{"compound": "HAsO2", "space_group": "Pna21", "method": "r2SCAN+rVV10", "energy offset between the first and second valence bands [eV]": 0.11}